Simulation summary

## monoclinic HfO₂ (P2₁/c, monoclinic), Cuᵢ, μ_tot(q = +2) = 1 μB, μ_tot(q = +1) = 0 μB
HSE06 + one-dimensional multiphonon theory results
remark: one vibration describes it poorly; the host also self-traps holes; depends on where the coupling is taken; such values missed their lab check badly, and real capture can be far faster
direct multiphonon hole capture cross-section at room temperature, charge state +1: 4.6e-19 cm²
direct multiphonon hole capture cross-section at 150 K, charge state +1: 4.6e-20 cm²
direct multiphonon hole capture cross-section at 450 K, charge state +1: 1.6e-18 cm²
nonradiative hole capture coefficient at room temperature, direct multiphonon emission, for a centre initially in charge state +1: 3e-12 cm³/s
E_a of the hole-capture cross-section σ_p(T) around 300 K (initial charge state q = +1): 0.08 eV